crystal & symmetry & system & functional & remark & base-10 logarithm of the solid solubility of fluorine at 100 °C in atoms per matrix atom & base-10 logarithm of the solid solubility of fluorine at 400 °C in atoms per matrix atom & base-10 logarithm of the solid solubility of fluorine at 800 °C in atoms per matrix atom \\
\hline
TiSi$_{2}$ & #70 & point defect F$_\text{i}$, F$_{2}$ partial pressure of 1 bar, provided no compound precipitates & RPBE on rescaled r2SCAN geometries & not checked against measurements & -9.2 & -6.9 & -5.7 \\
Mo & #229 & point defect F$_\text{i}$, HF and H$_{2}$ partial pressures of 1 bar each, compound formation neglected & r2SCAN+rVV10 on rescaled r2SCAN geometries & not checked against measurements & -60.7 & -35.5 & -23.8 \\
Rh & #225 & vacancy-trapped fluorine, equilibrated vacancies, P_HF = P_H$_{2}$ = 1 bar, provided no compound phase forms & RPBE on rescaled r2SCAN geometries & not checked against measurements & -56.2 & -32.3 & -21.1 \\
TiAl & P4/mmm & interstitial F, under 1 bar each of HF and H2, if no compound forms & RPBE on rescaled r2SCAN geometries & not checked against measurements; run without spin, though r2SCAN would give the crystal moments & -21.0 & -13.8 & -10.3 \\
NbAl$_{3}$ & #139 & point defect F$_\text{i}$, HF and H$_{2}$ partial pressures of 1 bar each, compound formation neglected & PBEsol on rescaled r2SCAN geometries & not checked against measurements & -34.2 & -20.9 & -14.6 \\
Pt & #225 & point defect F$_\text{i}$, F$_{2}$ partial pressure of 1 bar, provided no compound precipitates & r2SCAN+rVV10 on rescaled r2SCAN geometries & not checked against measurements; run without spin, though r2SCAN would give the crystal moments & -36.0 & -21.7 & -15.0 \\
Ta & #229 & point defect F$_\text{i}$, HF and H$_{2}$ partial pressures of 1 bar each, compound formation neglected & DFT-r2SCAN & not checked against measurements & -16.2 & -10.7 & -8.1 \\
TaN & P-62m & interstitial F, under 1 bar each of HF and H2, if no compound forms & RPBE on rescaled r2SCAN geometries & not checked against measurements & -36.5 & -22.7 & -16.2 \\